Computed values

A15 V3Pt (#223) / DFT-LDA / density of states N(E) averaged over approximately EF ± 0.4 eV 1.266 states/eV per atom
Y4CTe2 (P-1) / HSE06 hybrid DFT / density of states N(E) averaged over approximately EF ± 0.4 eV 0.452 states/eV per atom
BaSr2Zn (C2/m), In substituting for Zn, 1 in 8 / r2SCAN meta-GGA / density of states N(E) averaged over approximately EF ± 0.4 eV 0.957 states/eV per atom
6H-BaRuO3 (P63/mmc), N substituting for O (site 1 of 2), 1 in 18 / optB88-vdW / density of states N(E) averaged over approximately EF ± 0.4 eV 0.633 states/eV per atom
SrYCr2O8 (#119), Vac(O)^× (site 1 of 2), 36-atom supercell / HSE06 hybrid DFT / density of states N(E) averaged over approximately EF ± 0.4 eV 0.080 states/eV per atom / spin polarization ratio near the Fermi energy 85.30 % / M_tot per cell 5 μ_B / largest atomic spin magnetic moment 1.604 μ_B
CaMnRuGe2 (#119), Zr(Ca), 1 out of 5 / HSE06 hybrid DFT / density of states N(E) averaged over approximately EF ± 0.4 eV 0.314 states/eV per atom / spin polarization ratio near the Fermi energy -1.34 % / M_tot per cell 17.07 μ_B / largest atomic spin magnetic moment 4.083 μ_B
Sr2Ca3LaTe6 (C2/m), K substituting for Sr, 1 in 6 / SG4 / density of states N(E) averaged over approximately EF ± 0.4 eV 0.223 states/eV per atom
Hf3ZrN3 (#160), C(N) (site 3 of 3), 1 out of 12 / r²SCAN+rVV10 / density of states N(E) averaged over approximately EF ± 0.4 eV 0.420 states/eV per atom
La5In2As (#140), As(In)^×, 32-atom supercell / vdW-DF2 / density of states N(E) averaged over approximately EF ± 0.4 eV 1.081 states/eV per atom
Hf4C2SbTe (#187), B(C), 1 out of 8 / HISS / density of states N(E) averaged over approximately EF ± 0.4 eV 0.271 states/eV per atom
1T-TiS2 (#164), Pd(Ti), 1 out of 9 / rVV10 / density of states N(E) averaged over approximately EF ± 0.4 eV 0.290 states/eV per atom
Mg3Au2Zn4 (#12), Cd(Zn) (next to 2 Au, 6 Mg and 2 Zn), 1 out of 16 / r2SCAN meta-GGA / density of states N(E) averaged over approximately EF ± 0.4 eV 0.245 states/eV per atom
Sr2FeAlO6 (#123), Vac(Sr)^×, 40-atom supercell / DFT (PBEsol) / density of states N(E) averaged over approximately EF ± 0.4 eV 0.463 states/eV per atom / spin polarization ratio near the Fermi energy -12.44 % / largest atomic spin magnetic moment 2.286 μ_B
Sr4BiP2 (#122), Sn(Bi), 25% Sn doping / DFT-LDA / density of states N(E) averaged over approximately EF ± 0.4 eV 0.687 states/eV per atom
V3MnGa2C2 (P3m1) / DFT (PBEsol) / density of states N(E) averaged over approximately EF ± 0.4 eV 0.653 states/eV per atom / spin polarization ratio near the Fermi energy 8.61 % / G_VRH 124.3 GPa / modulus of elasticity (Hill average) 306.2 GPa / C11 348.7 GPa / C12 93.44 GPa
Ti2Mn3Si (#194) / SOGGA / density of states N(E) averaged over approximately EF ± 0.4 eV 1.159 states/eV per atom
CaY2Cu (#123), Au(Cu), 1 out of 8 / r2SCAN meta-GGA / density of states N(E) averaged over approximately EF ± 0.4 eV 1.022 states/eV per atom
MnNi6Sb (P-6m2), Mg substituting for Mn, 16.7% Mg / r2SCAN meta-GGA (remark: not the ground state) / density of states N(E) averaged over approximately EF ± 0.4 eV 0.749 states/eV per atom / spin polarization ratio near the Fermi energy -42.02 % / M_tot per cell 34.83 μ_B / largest atomic spin magnetic moment 3.892 μ_B
Hf3Zr3CN5 (#156), Vac(Hf)^× (site 1 of 3), 36-atom supercell / HSE06 hybrid DFT / density of states N(E) averaged over approximately EF ± 0.4 eV 0.203 states/eV per atom
Pt8Al21 (#88), Ga(Pt) (10-fold site), 1 out of 16 / DFT (PBEsol) / density of states N(E) averaged over approximately EF ± 0.4 eV 0.228 states/eV per atom
SrAg2Al5 (#71), Vac(Al)^× (2-fold site), 32-atom supercell / r²SCAN+SOC / density of states N(E) averaged over approximately EF ± 0.4 eV 0.283 states/eV per atom
V3Ir4Al8 (#221), Al(i)^×, 30-atom supercell / DFT (PBEsol) / density of states N(E) averaged over approximately EF ± 0.4 eV 0.520 states/eV per atom / spin polarization ratio near the Fermi energy 47.75 % / M_tot per cell 14.42 μ_B / largest atomic spin magnetic moment 1.882 μ_B
Ca2MnAlO5 (#8), Si(Al), 1 out of 4 / r2SCAN meta-GGA / density of states N(E) averaged over approximately EF ± 0.4 eV 0.035 states/eV per atom / spin polarization ratio near the Fermi energy 99.91 % / M_tot per cell 17 μ_B / largest atomic spin magnetic moment 3.618 μ_B
MgYScAl (F-43m), neutral Y-on-Al antisite, 32-atom cell / r²SCAN-L / density of states N(E) averaged over approximately EF ± 0.4 eV 0.807 states/eV per atom
Pd2AsTe (#14), Sn(As), 1 out of 8 / BEEF-vdW / density of states N(E) averaged over approximately EF ± 0.4 eV 0.466 states/eV per atom
Ti9MnGe7 (#1), intermediate pair / HSEsol / density of states N(E) averaged over approximately EF ± 0.4 eV 0.447 states/eV per atom / spin polarization ratio near the Fermi energy 2.04 % / M_tot per cell 4.706 μ_B / largest atomic spin magnetic moment 3.940 μ_B
Ca4Pt8Al5GaSi2 (#35), distant dopant pair / HSE06 hybrid DFT / density of states N(E) averaged over approximately EF ± 0.4 eV 0.374 states/eV per atom
rocksalt GaAs (#225) / HSE06 hybrid DFT / density of states N(E) averaged over approximately EF ± 0.4 eV 0.400 states/eV per atom
CaMgLa2 (#123), Sr(Ca), 1 out of 8 / DFT-LDA / density of states N(E) averaged over approximately EF ± 0.4 eV 1.367 states/eV per atom
BaPtZn (#194) / BEEF-vdW / density of states N(E) averaged over approximately EF ± 0.4 eV 0.433 states/eV per atom
ScAuGa (#187), Hg(Ga), 1 out of 12 / r²SCAN+SOC / density of states N(E) averaged over approximately EF ± 0.4 eV 0.431 states/eV per atom
Zr3Hf3Ge2P (#189) / r2SCAN meta-GGA / density of states N(E) averaged over approximately EF ± 0.4 eV 0.341 states/eV per atom